crystal & case & method & remark & result \\
\hline
amorphous SiO2 surface with an OH density of 4.1 nm⁻² & reaction O-H* + HfI4 → O-HfI3* + HI at a full inhibitor layer of bis(dimethylamino)dimethylsilane (bound by SiMe2(NMe2)2 + H* → SiC4H12N* + C2H7N; 2.1 per nm²), less one molecule per cell,, 1.45 nm² cell, gas at 10 Pa & transition-state theory on HSE06-D3(BJ)//r2SCAN+rVV10 & not checked against measurements; an unconfirmed saddle; one patch of a glass that a learned potential made; the reference layer relaxed to a lower form; the slab has a lower form; with estimated vibrations & activation energy of the reaction from the adsorbed state, from the local Arrhenius slope at 250 °C 0.65 eV; log10 of the rate constant from the adsorbed state in s⁻¹ at 250 °C 6.9; log10 of the backward rate constant (s⁻¹) at 250 °C 10.1; log10 of the reaction probability at 250 °C -0.5 \\
amorphous Si3N4 with surface densities of 4.3 NH2 and 4.3 NH per nm² & reaction N-H* + Mo(NtBu)2(NMe2)2 → N-Mo(NtBu)2(NMe2)* + HNMe2 (Mo(NtBu)2(NMe2)2 = bis(tert-butylimido)bis(dimethylamido)molybdenum) at a full inhibitor layer of butanal (bound by butanal → C4H8O*; 0.9 per nm²), 1.16 nm² cell, gas at 10 Pa & transition-state theory on r2SCAN+rVV10 & not checked against measurements; crowded by its periodic images; its edge-sharing tetrahedra may be unusually reactive; one patch of a glass that a learned potential made; the slab has a lower form; with estimated vibrations & activation energy of the reaction from the adsorbed state, from the local Arrhenius slope at 250 °C 0.76 eV; log10(ν / s⁻¹) of the reaction out of the adsorbed state at 250 °C 11.4; log10 of the rate constant from the adsorbed state in s⁻¹ at 250 °C 4.0 \\